LDA gives (Ca, Ti)-codoped w-AlN with Ca on 16.7% and Ti on 16.7% of cation sites ((0001) film, +1% biaxial strain, one Al32Ca8Ti8N48 SQS) (remark: not checked against measurements) a unit-cell parameter a of 3.261 Å and a c-axis length of 4.986 Å. LDA predicts that Hf0.5Zr0.5O2 (polar orthorhombic Pca2₁) doped with Be on 3.12% of the cation sublattice and charge-balanced by vacancies on 1.56% of O sites ((001) film, 0% biaxial strain, one Zr16Hf15BeO63 SQS) (remark: not checked against measurements) has a unit-cell parameter a of 5.191 Å, a cell length b of 4.995 Å and a c-axis length of 5.031 Å. GGA-PBEsol predicts that HfO2 (polar orthorhombic Pca2₁) doped with Y on 6.25% of the cation sublattice and charge-balanced by vacancies on 1.56% of O sites ((001) film, -1% biaxial strain, one Hf30Y2O63 SQS) (remark: not checked against measurements) has a unit-cell parameter a of 5.189 Å, a cell length b of 4.983 Å and a c-axis length of 5.105 Å. r²SCAN gives gadolinium-doped Al0.75Sc0.25N, hexagonal BN-like polymorph with planarity enforced, 2.08% cation-site doping (stress-free, Al35Sc12GdN48 SQS supercell, one configuration) (remark: not checked against measurements) a unit-cell parameter a of 3.416 Å and a c-axis length of 4.280 Å. GGA-PBEsol gives AgAuZn2 [Fm-3m] an a-axis lattice constant of 6.241 Å. Experiment gives it a = 6.296 Å (L2_1 Cu2MnAl type, slow cooled to room temperature). GGA-PBEsol gives graphitic-like hexagonal AlN (planarity enforced) with all-In cation columns along c making up 16.7% of the cation sites (Al40In8N48 periodic cell, no epitaxial constraint, relaxed lattice) (remark: not checked against measurements) a unit-cell parameter a of 3.363 Å and a c-axis length of 4.343 Å. GGA-PBEsol gives (Ca, Si)-codoped w-GaN with Ca on 4.17% and Si on 4.17% of cation sites (stress-free, Ga44Ca2Si2N48 SQS supercell, one configuration) (remark: not checked against measurements) a unit-cell parameter a of 3.194 Å and a c-axis length of 5.198 Å. r²SCAN+rVV10 gives FE-phase ZrO2 (Pca21) with [Y] = 12.5% of cation sites, compensating [V_O] = 3.12% of O sites and the dopants filling consecutive cation c-planes one by one (Zr28Y4O62 periodic cell, no epitaxial constraint, relaxed lattice) (remark: the polar phase is strongly distorted) a unit-cell parameter a of 5.233 Å, a cell length b of 5.115 Å and a c-axis length of 5.142 Å. r²SCAN+rVV10 predicts that rocksalt-structured AlN with substitutional Zr (18.8% of cation sites) and charge-compensating cation vacancies (6.25% of cation sites) (stress-free, Al36Zr9N48 SQS supercell, one configuration) (remark: not checked against measurements) has a unit-cell parameter a of 4.188 Å. r²SCAN+rVV10 predicts that anatase TiO2 with 1 Mg for Ti and 1 O vacancy in 16 formula units (lowest arrangement found, stress-free, space group Pm, the ideal anatase cell's axes a ≤ b) (remark: not checked against measurements) has a cell parameter a of 3.765 Å, a unit-cell dimension b of 3.794 Å, a cell length c of 9.660 Å, a formula unit volume Vfu of 34.50 Å3 and a largest deviation of α, β or γ from 90° of 0.3 deg. r²SCAN predicts that hexagonal Nb5Ge3 has an a-axis lattice constant of 7.673 Å and a unit cell dimension c of 5.309 Å. When Nb5Ge3 (P63/mcm) is measured, a = 7.65, c = 5.33 Å (hexagonal, impurity phase in Nb3Ge sample). r²SCAN predicts that Sr-doped rocksalt Zn0.67Mg0.33O with 8.33% of the cation sites substituted (stress-free, Zn28Mg16Sr4O48 SQS supercell, one configuration) (remark: not checked against measurements) has a unit-cell parameter a of 4.340 Å. LDA gives layered hexagonal (held flat) GaN with Sc on 41.7% of the cation sites (clamped to the wurtzite phase's (0001) plane at +1% biaxial strain, one quasi-random Ga28Sc20N48 cell) (remark: not checked against measurements) a unit-cell parameter a of 3.336 Å and a c-axis length of 4.642 Å. LDA predicts that polar orthorhombic (Pca21) ZrO2 with Si on 6.25% of the cation sites and Ce on 6.25% of the cation sites (stress-free, one quasi-random Zr28Si2Ce2O64 cell) (remark: not checked against measurements) has a unit-cell parameter a of 5.221 Å, a cell length b of 5.021 Å and a c-axis length of 5.032 Å. r²SCAN+rVV10 gives wurtzite Al0.583Y0.417N, 180° domain wall, (10-10) wall plane (IDB* boundary (zigzag), random-alloy model with 216 sites, one configuration only) a monodomain lattice parameter a of 3.410 Å and a c_single-domain of 5.195 Å. LDA gives the 8-formula-unit SrTiO3 perovskite supercell with 4 Ca substituted for Sr (single quasirandom supercell optimized at zero stress, Pmm2, pseudocubic axes ordered a ≤ b ≤ c) (remark: not checked against measurements) a cell parameter a of 3.803 Å, a unit-cell dimension b of 3.806 Å, a cell length c of 3.859 Å and a formula unit volume Vfu of 55.86 Å3.